Crystal	System	Theory	Remark	Result
AlF2I surface species on an Al3Ti(110) slab with aluminum termination	-	r²SCAN+rVV10//rev-vdW-DF2	the same calculation in rev-vdW-DF2 missed its lab check	adsorption energy (negative if bound) -2.50 eV; formation energy (against Al(s), HF(g), HI(g) and H2(g)) -5.98 eV
RhCl(CO)2 on NH-precovered Rh(111) (4.0 NH/nm²)	supercell area of 1.01 nm²	RPBE//rev-vdW-DF2	the same calculation in rev-vdW-DF2 missed its lab check on clean surfaces	adsorption energy (negative if bound) -1.71 eV; change in adsorption energy from the clean surface (positive if weaker) 0.21 eV
RuO4 adsorbed on Si(100)-(2×1), with one Cl on each dimer atom	coverage 0.85 per nm², intact	CCSD(T)-corrected RPA+rSE//r²SCAN+rVV10	not checked against measurements; at best metastable, as a reacted form is lower in r2SCAN+rVV10; a bond of the surface opens	adsorption energy (negative if bound) -2.30 eV
fluorinated m-HfO2(-111) (18.3 F/nm²) with adsorbed NF3	molecular adsorption, coverage 0.76 nm⁻²	rev-vdW-DF2//r²SCAN+rVV10	not checked against measurements; the surface is metastable, as it has a lower form	adsorption energy (negative if bound) -0.17 eV
OH on amorphous SiO2 with 4.1 Si-CH3 groups/nm²	molecular adsorption, coverage 0.69 nm⁻²	HSE06-D3//r²SCAN+rVV10	not checked against measurements; one small patch, and a learned potential made the glass; at best metastable, as a reacted form is lower in r2SCAN+rVV10; a bond of the surface opens	adsorption energy (negative if bound) -1.35 eV
clean GaN(10-10) with adsorbed PH3	molecular adsorption, coverage 1.01 nm⁻²	ωB97M-V//r²SCAN+rVV10	not checked against measurements	adsorption energy (negative if bound) -0.98 eV
HCOOH adsorbed on the fluorinated wurtzite ZnO(10-10) surface with a surface F density of 11.9 nm⁻²	molecular adsorption, coverage 0.75 nm⁻²	r²SCAN+rVV10	not checked against measurements; the surface is metastable, as it has a lower form; at best metastable, as a reacted form is lower in r2SCAN+rVV10	adsorption energy (negative if bound) -1.21 eV
TiCl4 adsorbate on the silicon-terminated (111) face of TiSi2 in the C54 structure	-	RPBE//rev-vdW-DF2	the same calculation in rev-vdW-DF2 missed its lab check	adsorption energy (negative if bound) 0.67 eV; formation energy (against Ti(s), HCl(g) and H2(g)) -3.99 eV
Hf(NMe2)4 adsorbed on fluorinated bixbyite In2O3(111), with 3.4 bridging F per nm²	coverage 0.56 per nm², intact	RPBE-D3//r²SCAN+rVV10	not checked against measurements; a bond of the surface opens	adsorption energy (negative if bound) -1.99 eV
SiCl3OC(CH3)(CHC(CH3)(O)) adsorbed on Co/Si-terminated CoSi(100)	-	optB88-vdW//rev-vdW-DF2	the same calculation in rev-vdW-DF2 missed its lab check; a lower, chelated state may have been missed	adsorption energy (negative if bound) -2.23 eV; formation energy (against CH4(g), H2O(g), SiH4(g), HCl(g) and H2(g)) 0.05 eV
Ir(acac)(CO)2 adsorbed on Ir(111) precovered with 5.0 O per nm²	1.61 nm² cell, acac: acetylacetonate	RPBE//rev-vdW-DF2	the same calculation in rev-vdW-DF2 missed its lab check on clean surfaces	adsorption energy (negative if bound) -0.30 eV; change in adsorption energy from the clean surface (positive if weaker) 0.66 eV
AlH3 adsorbed on Al-terminated Al3Ta(110)	-	RPBE//rev-vdW-DF2	the same calculation in rev-vdW-DF2 missed its lab check	adsorption energy (negative if bound) -1.78 eV; formation energy (against Al(s) and H2(g)) -0.48 eV
TaF3 surface species on a TaSi2(10-12) slab with silicon termination	-	rev-vdW-DF2	this method missed its lab check; some starts fell apart, so it may be short-lived	adsorption energy (negative if bound) -3.09 eV; formation energy (against Ta(s), HF(g) and H2(g)) -3.75 eV
RuCpEt(CO)2 adsorbed on bare Cu2O(111)	molecular adsorption, coverage 0.81 nm⁻²	HSE06-D3//r²SCAN+rVV10	not checked against measurements; the surface is metastable, as it has a lower form	adsorption energy (negative if bound) -1.34 eV
HCl surface species on a NiSi2(111) slab with silicon termination	-	rev-vdW-DF2	this method missed its lab check	adsorption energy (negative if bound) -0.20 eV
Ti(OiPr)4 adsorbed on bare α-Al2O3(0001)	molecular adsorption, coverage 0.73 nm⁻²	ωB97M-V//r²SCAN+rVV10	not checked against measurements	adsorption energy (negative if bound) -5.37 eV
pyridine adsorbed on fluorinated monoclinic ZrO2(-111), with 18.0 F per nm²	coverage 0.75 per nm², intact	HSE06-D3//r²SCAN+rVV10	not checked against measurements; the surface is metastable, as it has a lower form; a bond of the surface opens	adsorption energy (negative if bound) -1.46 eV
RuO4* on O-precovered Ru(0001), 9.8 O nm⁻²	supercell area of 1.02 nm²	RPBE//rev-vdW-DF2	the same calculation in rev-vdW-DF2 missed its lab check on clean surfaces	adsorption energy (negative if bound) -0.54 eV
SiCl2 adsorbed on the NiSi (010) facet terminated by nickel and silicon (b axis shortest, c axis longest)	-	optB88-vdW//rev-vdW-DF2	the same calculation in rev-vdW-DF2 missed its lab check	adsorption energy (negative if bound) -2.61 eV; formation energy (against HCl(g), SiH4(g) and H2(g)) -2.86 eV
CH2CHCCH_ads on molybdenum (111)	-	optB88-vdW//rev-vdW-DF2	the same calculation in rev-vdW-DF2 missed its lab check	adsorption energy (negative if bound) -3.80 eV; formation energy (against CH4(g) and H2(g)) 2.99 eV
SOCl2 adsorbed on bare NiAl(110)	coverage 1.08 per nm², intact	rev-vdW-DF2	the same calculation in r2SCAN+rVV10 missed its lab check; at best metastable, as a reacted form is lower in r2SCAN+rVV10	adsorption energy (negative if bound) -0.36 eV
RuI3 surface species on a RuAl(100) slab with aluminum termination	-	rev-vdW-DF2	this method missed its lab check; some starts fell apart, so it may be short-lived	adsorption energy (negative if bound) -5.75 eV; formation energy (against Ru(s), HI(g) and H2(g)) -4.06 eV
AlCl3 adsorbed on bare Cu(111)	coverage 1.14 per nm², intact	r²SCAN+rVV10	this method missed its lab check; counts from the monomer, though the vapour can be largely dimers	adsorption energy (negative if bound) -1.62 eV
atomic O adsorbed on amorphous Si3N4 with 4.3 F and 4.3 NH per nm²	surface concentration 0.86E14 cm-2	ωB97M-V//r²SCAN+rVV10	not checked against measurements; one small patch, and a learned potential made the glass; the surface is metastable, as it has a lower form; a bond of the surface opens	adsorption energy (negative if bound) -5.53 eV; adsorption energy (against half a free O2 molecule) -2.85 eV
HfCl4 bound to hydroxylated bixbyite-phase Y2O3(111), areal density of bridging OH 3.1/nm²	molecular adsorption, coverage 0.52 nm⁻²	ωB97M-V//r²SCAN+rVV10	not checked against measurements; at best metastable, as a reacted form is lower in r2SCAN+rVV10; a bond of the surface opens	adsorption energy (negative if bound) -3.76 eV
Al(N(CH3)2)F2 adsorbed on the aluminum-terminated (110) surface of γ-phase TiAl	-	optB88-vdW//rev-vdW-DF2	the same calculation in rev-vdW-DF2 missed its lab check	adsorption energy (negative if bound) -2.56 eV; formation energy (against Al(s), CH4(g), NH3(g), HF(g) and H2(g)) -3.89 eV
SiHMe3 adsorbed on amorphous InGaZnO4 with 6.9 OH per nm²	coverage 0.86 per nm², intact	rev-vdW-DF2//r²SCAN+rVV10	not checked against measurements; one small patch, and a learned potential made the glass; the surface is metastable, as it has a lower form	adsorption energy (negative if bound) -0.54 eV
WF6 adsorbed on a bare Si0.5Ge0.5(100) slab, p(2×2), dimers buckled	molecular adsorption, coverage 0.82 nm⁻²	HSE06-D3//r²SCAN+rVV10	the same calculation in r2SCAN+rVV10 missed its lab check; the gap nearly closes, so it's sensitive to the cell and method; one random arrangement of the alloy; at best metastable, as a reacted form is lower in r2SCAN+rVV10	adsorption energy (negative if bound) -1.30 eV
CF4 on the chlorinated rutile TiO2(110) surface carrying 2.6 terminal and 2.6 bridging Cl atoms per nm²	molecular adsorption, coverage 0.87 nm⁻²	r²SCAN+rVV10	not checked against measurements; depends on the slab's thickness	adsorption energy (negative if bound) -0.49 eV